We ran r2SCAN + spin-orbit coupling on electrons in orthorhombic CaB2S4 in Cccm, orthorhombic and found that its Seebeck coefficient at 600 K (doping 1e+18 per cm³) is -516 μV/K, its Seebeck coefficient at 600 K (doping 1e+19 per cm³) is -320 μV/K and its Seebeck coefficient at 600 K (doping 1e+20 per cm³) is -141 μV/K.

When electrons in cubic CaB6 in Pm-3m, cubic is calculated with HSE06 + spin-orbit coupling, the Seebeck coefficient at 600 K (doping 1e+18 per cm³) is -149 μV/K, the Seebeck coefficient at 600 K (doping 1e+19 per cm³) is -303 μV/K and the Seebeck coefficient at 600 K (doping 1e+20 per cm³) is -139 μV/K.

When electrons in Ba2Si3O8 in P21/c is calculated with r2SCAN + spin-orbit coupling, the Seebeck coefficient at 600 K (doping 1e+18 per cm³) is -489 μV/K, the Seebeck coefficient at 600 K (doping 1e+19 per cm³) is -294 μV/K and the Seebeck coefficient at 600 K (doping 1e+20 per cm³) is -119 μV/K.

When electrons in orthorhombic Sr2SnSe3 in Immm, orthorhombic is calculated with r2SCAN + spin-orbit coupling, the Seebeck coefficient at 600 K (doping 1e+18 per cm³) is -590 μV/K, the Seebeck coefficient at 600 K (doping 1e+19 per cm³) is -393 μV/K, the Seebeck coefficient at 600 K (doping 1e+20 per cm³) is -203 μV/K and the Seebeck coefficient at 600 K (doping 1e+21 per cm³) is -57 μV/K.